First-principles data

Li$_2$TiCl$_6$ (space group #148) by r2SCAN+rVV10 => principal component of the electric field gradient at the lithium site -0.007 ×10²¹ V/m², (V$_{xx}$ − V$_{yy}$)/V$_{zz}$ at the Li site 0.00, magnitude of e²qQ/h at the Li site 0.0065 MHz, frequency of the uppermost Li NQR line 0.0032 MHz, principal component of the electric field gradient at the titanium site 0.055 ×10²¹ V/m², (V$_{xx}$ − V$_{yy}$)/V$_{zz}$ at the Ti site 0.00
Sr$_2$In$_2$O$_5$ (space group #12) by r²SCAN => principal component of the electric field gradient at the strontium site -3.13 ×10²¹ V/m², (V$_{xx}$ − V$_{yy}$)/V$_{zz}$ at the Sr site 0.40, magnitude of e²qQ/h at the Sr site 23.1 MHz, frequency of the uppermost Sr NQR line 3.80 MHz, principal component of the electric field gradient at the indium site 7.30 ×10²¹ V/m², (V$_{xx}$ − V$_{yy}$)/V$_{zz}$ at the In site 0.03
Y3Mg3CuAgAu (space group P-6) by r²SCAN => principal component of the electric field gradient at the silver site 4.38 ×10²¹ V/m², (V$_{xx}$ − V$_{yy}$)/V$_{zz}$ at the Ag site 0.00
fresnoite-type Rb$_2$V$_3$O$_8$ by r2SCAN+U => principal component of the electric field gradient at the rubidium site -3.47 ×10²¹ V/m², (V$_{xx}$ − V$_{yy}$)/V$_{zz}$ at the Rb site 0.01, magnitude of e²qQ/h at the Rb site 11.2 MHz, frequency of the uppermost Rb NQR line 5.59 MHz
CsK3Na8 (space group P3m1) by r²SCAN => principal component of the electric field gradient at the cesium site -0.59 ×10²¹ V/m², (V$_{xx}$ − V$_{yy}$)/V$_{zz}$ at the Cs site 0.00, magnitude of e²qQ/h at the Cs site 0.049 MHz, frequency of the uppermost Cs NQR line 0.010 MHz
Pd$_6$AuSn (space group #12) by r²SCAN => principal component of the electric field gradient at the tin site -1.87 ×10²¹ V/m², (V$_{xx}$ − V$_{yy}$)/V$_{zz}$ at the Sn site 0.79
Li$_4$Fe$_3$Sb(PO$_4$)$_4$ (space group #1) by r2SCAN+U => principal component of the electric field gradient at the antimony site -53.2 ×10²¹ V/m², (V$_{xx}$ − V$_{yy}$)/V$_{zz}$ at the Sb site 0.54, magnitude of e²qQ/h at the Sb site 698 MHz, frequency of the uppermost Sb NQR line 199 MHz
HfZr2Ni3PdAs4 (space group Pm) by r²SCAN => principal component of the electric field gradient at the hafnium site -7.25 ×10²¹ V/m², (V$_{xx}$ − V$_{yy}$)/V$_{zz}$ at the Hf site 0.83, magnitude of e²qQ/h at the Hf site 590 MHz, frequency of the uppermost Hf NQR line 117 MHz